{"formula": "GeSnTe₂", "sg": "Cm", "case": "+3.6% shear strain between [001] and [010]", "xc": "LDA", "energy relative to the unstrained structure [meV atom⁻¹]": 4.471, "shear stress component [GPa]": 1.401}
{"formula": "B32 NaTl", "case": "+2% biaxial strain in the (110) plane", "xc": "PET-MAD-S 1.6 (machine-learned potential)", "energy relative to the unstrained structure [meV atom⁻¹]": 2.549, "mean biaxial stress (tension positive) [GPa]": 0.738}
{"formula": "W4S7Se", "sg": "P3m1", "case": "+1% biaxial strain in the (0001) plane, other dimensions held", "xc": "PET-MAD-S 1.6+D3(BJ) (machine-learned potential)", "energy relative to the unstrained structure [meV atom⁻¹]": 3.595, "mean biaxial stress (tension positive) [GPa]": 3.124}
{"formula": "VW3", "sg": "Cmmm", "case": "+2.4% biaxial strain in the (010) plane, other dimensions held", "xc": "PET-OMAD-S (machine-learned potential)", "energy relative to the unstrained structure [meV atom⁻¹]": 30.10, "mean biaxial stress (tension positive) [GPa]": 12.65}
{"formula": "WVS4", "case": "sheet, +1.5% biaxial strain in its plane", "xc": "PET-OMat-S (machine-learned potential)", "energy relative to the unstrained structure [meV atom⁻¹]": 6.327, "mean in-plane 2D stress (positive = tensile) [N/m]": 2.223}
{"formula": "2H-AsGa", "case": "+2.4% biaxial strain in the (0001) plane, other dimensions held", "xc": "LDA", "energy relative to the unstrained structure [meV atom⁻¹]": 14.19, "mean biaxial stress (tension positive) [GPa]": 4.009}
{"formula": "O₁₀Ta₃V", "sg": "Pm", "case": "+3% biaxial strain in the (001) plane, other dimensions held", "xc": "r2SCAN", "energy relative to the unstrained structure [meV atom⁻¹]": 25.34, "mean biaxial stress (tension positive) [GPa]": 9.417}
{"formula": "Al₂CoRu", "sg": "Fm3̄m", "case": "-1.6% uniaxial strain along [111]", "xc": "PET-OMat-S (machine-learned potential)", "energy relative to the unstrained structure [meV atom⁻¹]": 3.154, "stress along the uniaxial loading direction (positive for tension) [GPa]": -5.101}
{"formula": "rock-salt CNb", "case": "-1.6% biaxial strain in the (001) plane", "xc": "MEAM (force field)", "energy relative to the unstrained structure [meV atom⁻¹]": 11.76, "mean biaxial stress (tension positive) [GPa]": -10.27}
{"formula": "Ba₂O₆SnTi", "sg": "Fm3̄m", "case": "-1% biaxial strain in the (001) plane", "xc": "PBE", "energy relative to the unstrained structure [meV atom⁻¹]": 2.794, "mean biaxial stress (tension positive) [GPa]": -3.050}
{"formula": "PtSe₂", "case": "sheet, +3% biaxial strain in its plane", "xc": "PET-MAD-S 1.6 (machine-learned potential)", "energy relative to the unstrained structure [meV atom⁻¹]": 19.24, "mean in-plane 2D stress (positive = tensile) [N/m]": 2.501}
{"formula": "Fe₂GeMn", "sg": "R3̄m", "case": "-1.5% biaxial strain in the (0001) plane", "xc": "SevenNet-0 (machine-learned potential)", "energy relative to the unstrained structure [meV atom⁻¹]": 6.492, "mean biaxial stress (tension positive) [GPa]": -6.140}
{"formula": "Ga₂O₆ScY", "sg": "P2₁/c", "case": "-3% biaxial strain in the (001) plane", "xc": "SevenNet-0 (machine-learned potential)", "energy relative to the unstrained structure [meV atom⁻¹]": 15.78, "mean biaxial stress (tension positive) [GPa]": -6.716}
{"formula": "2H-CSi", "case": "+1.5% biaxial strain in the (0001) plane", "xc": "PBE+D3(BJ)", "energy relative to the unstrained structure [meV atom⁻¹]": 8.586, "mean biaxial stress (tension positive) [GPa]": 8.671}
{"formula": "Hf₂N₅Ti₃", "sg": "R3̄m", "case": "-1.5% uniaxial strain along [0001], other dimensions held", "xc": "MACE-MPA-0 (machine-learned potential)", "energy relative to the unstrained structure [meV atom⁻¹]": 3.276, "stress along the uniaxial loading direction (positive for tension) [GPa]": -6.790}
{"formula": "GaInP₂", "sg": "P3m1", "case": "+1.6% biaxial strain in the (0001) plane", "xc": "PBE", "energy relative to the unstrained structure [meV atom⁻¹]": 5.134, "mean biaxial stress (tension positive) [GPa]": 2.193}